First-principles data

When the reaction N-H* + HfCp(NMe2)3 → N-Hf(C5H5)(NMe2)2* + HNMe2 (HfCp(NMe2)3 = (cyclopentadienyl)tris(dimethylamido)hafnium) at a full inhibitor layer of trichloro(propyl)silane (bound by Si(nPr)Cl3 + H* → SiC3H7Cl2* + HCl; 2.6 per nm²) on amorphous Si₃N₄ with 4.3 NH₂ and 4.3 NH per 100 Å² of surface (1.16 nm² slab cell, gas phase at 10 Pa) is calculated with transition-state theory on optB88-vdW//r2SCAN+rVV10 (remark: not checked against measurements; from a constrained structure, not a true saddle; its edge-sharing tetrahedra may be unusually reactive; one patch of a glass that a learned potential made; the slab has a lower form; with estimated vibrations), the Arrhenius activation energy at 250 °C, relative to the adsorbed state is 3.49 eV, the log10 of the forward rate constant from the adsorbed state (s⁻¹) at 250 °C is -22.6 and the decadic logarithm of the reaction probability per incident molecule at 250 °C is -32.4.
We ran HISS on V_N near the Si₄O₅N₂/Si(001) interface (distance to interface 1 = 3.4 Å, in a-Si₄O₅N₂, Si coordination number 3) (remark: one site in one model; shallow levels aren't counted; the defect moves or rebonds away from this site; includes a wider rearrangement of the stack) and found that its stable charge state q for E_F = E_V (Si) is 1 e and its stable charge state at the Si CBM is -1 e.
We ran r2SCAN-D4//ωB97X-D3(BJ) on the gas-phase ion-pair formation e⁻ + GeCl(OEt) → Ge(OEt)⁺ + Cl⁻ + e⁻ (remark: not checked against measurements) and found that its thermochemical threshold at 0 K is 7.21 eV.
When gaseous ReO3H (name: hydridotrioxorhenium) is calculated with ωB97X-D3(BJ), the E_ZPE is 0.482 eV, the lowest harmonic vibrational wavenumber is 249 1/cm and the largest harmonic wavenumber is 2186 1/cm.
When vacancy-assisted Co migration in WC in P6̄m2 (substitutional on the C site, paired with a C vacancy, chemical potentials limited by the elemental phases or spontaneous vacancy formation, competing compounds neglected) is calculated with RPBE on r2SCAN geometries (remark: the same calculation in r2SCAN missed its lab check; diffusion in real samples may be far faster), the E_a for diffusion, equilibrium c_v, W-rich is 4.20 eV and the E_a for diffusion, equilibrium c_v, C-rich is 4.60 eV.
When CH₃CCH(ads) → CH₃CC(ads) + H(ads) on the Ru(101̄1) surface is calculated with harmonic transition-state theory on r2SCAN+rVV10//rev-vdW-DF2 (remark: the same calculation in rev-vdW-DF2 missed its lab check on barriers), the log10(k_f/s⁻¹) at 200 °C is 9.2, the log10(k_f/s⁻¹) at 300 °C is 10.0, the log10(k_f/s⁻¹) at 400 °C is 10.5, the lg(k_rev/s⁻¹) at 300 °C, site-normalised, unit coverages is 5.1 and the log10 of the reactive sticking coefficient at 300 °C is 0.0.
We ran ωB97M-V/SMD//B3LYP-D4 on the aqueous Sn(OH)₃-OSn(OH)₃ + Cl⁻ reaction (Sn–O cleavage, SnO₂ cluster model) (3 additional explicit waters, etchant concentration 1 mol/L, via initial coordination of the entering group to the metal) (remark: this method missed its lab check; the metal has fewer neighbors than in many solids, so may react far more easily than its film; the metal may hold too few waters; ωB97M-V's barriers on metals are below measured ones; forms with a further bridge, which can be much lower, were left out) and found that its free energy of activation ΔG_act (25 °C, max. rise from reactants or any prior minimum) is 46.2 kJ/mol and its log10 of the per-bond transition state theory rate in s⁻¹ at 25 °C in 1 M etchant is 4.7.
We ran DD-RSH-CAM on substitutional Cr on the Si site (Cr_Si) in beta-SiC (remark: less sure for a partly filled d or f shell; a charge may not be stable; this method missed its lab check) and found that its trap level E_t − E_v (-/0) is 2.34 eV and its trap depth E_c − E_t (-/0) is 0.11 eV. Experiment gives SiC (4H, P63mc) a defect level below the conduction band of 0.18 eV (for Cr, acceptor) and a defect level below the conduction band of 0.74 eV (for Cr, acceptor, deep Cr3 level, DLTS).
When the first transition state in the aqueous cleavage of the B-O bond of [B(OH)F2-OSiH3]⁻ (a cluster model of borosilicate glass) by H3PO4 (3 further explicit waters, etchant at 1 mol/L, dissociative path; at this point: B-O breaks and H transfer) is calculated with B3LYP-D4/C-PCM, the d(B–O) for the bond to the leaving group is 2.141 Å and the imaginary frequency (absolute value) is 102 1/cm.
When the transition state of the gas-phase protolysis Rh(C2H4)2Cp + HCOOH → Rh(C2H4)2(HCOO) + CpH (singlet PES) is calculated with ωB97X-D3(BJ), the length of the developing hydrogen–carbon bond is 1.42 Å and the BO_Mayer(H–C) of the forming bond is 0.46.
We ran transition-state theory on optB88-vdW//r2SCAN+rVV10 on the reaction NH2* + aniline → NHPh* + NH3 on AlN(0001) surface terminated by NH₂ on three quarters of the top Al and by NH₃ on the remaining quarter (1.00 nm² slab cell, gas phase at 10 Pa) (remark: r2SCAN+rVV10 missed its lab check on sticking probabilities; a higher saddle may lie on the way; the polar slab has an unscreened field; the saddle may be that of another motion) and found that its Arrhenius activation energy at 250 °C, relative to the adsorbed state is 1.76 eV, its log10 of the forward rate constant from the adsorbed state (s⁻¹) at 250 °C is -4.9, its log10 of the rate constant of the reverse reaction in s⁻¹ at 250 °C is 4.4 and its decadic logarithm of the reaction probability per incident molecule at 250 °C is -15.5.
When outward diffusion of C at the Al/Rh-terminated RhAl(110) surface (1.3 C atoms/nm², from its most stable site up to 2.15 Å deep to that on the surface) is calculated with BEEF-vdW on rescaled rev-vdW-DF2 geometries (remark: not checked against measurements; a lower route may have been missed), the overall energy barrier without zero-point correction is 0.23 eV.
When an O atom (bonded to 2 In and 1 Ga; to 3 In and 1 Ga without the defect; 3.92 Å from the defect) at interstitial H (charge -1; as a hydroxyl; nearest metals Ga at 2.4 Å, Ga at 2.4 Å, Zn at 2.5 Å, In at 3.1 Å and In at 3.2 Å) in amorphous InGaZnO4 (cooled at 3 K/ps) is calculated with HSE06 on r2SCAN geometries (remark: such values missed their lab check; a learned potential made the glass; metals trap two of the electrons, and in HSE06 such forms are almost never as stable as charge +1; includes a lasting rearrangement of the glass; the sign means little, as η is near 1), the oxygen-17 quadrupolar coupling C_Q is 4.65 MHz.
When a S_Ru substitutional defect at the Σ7 (321)[1̄11] symmetric tilt GB in RuAl (CsCl type) (area per solute atom of 1.00 nm²) is calculated with r²SCAN (remark: not checked against measurements), the E_seg at the most stable segregation site, relative to a substitutional site in bulk RuAl (negative if bound) is -1.43 eV.
We ran r2SCAN+rVV10 on Hf₀.₅Zr₀.₅O₂:Sn (6.25 cat%) in the monoclinic P21/c phase (Hf₁₅Zr₁₅Sn₂O₆₄ SQS supercell, one configuration, matched to the polar phase's (111) plane at 0% biaxial strain, own lowest-energy orientation) (remark: the monoclinic phase is strongly distorted) and found that its average transverse effective charge Z*_T of Sn is 4.44 e, its average transverse effective charge Z*_T of Hf is 5.23 e, its average transverse effective charge Z*_T of Zr is 5.30 e and its average transverse effective charge Z*_T of O is -2.61 e.
When the reaction Rh(acac)3* → Rh(CH3C(O)CHC(CH2)O)(acac)2* + H* on Rh(111) precovered with 0.6 acac per nm² (1.57 nm² cell, acac: acetylacetonate) is calculated with optB88-vdW//rev-vdW-DF2 (remark: the same calculation in rev-vdW-DF2 missed its lab check on clean surfaces' barriers; any barrier to entering the layer is left out), the transition-state energy relative to the gas-phase reactant is -2.17 eV.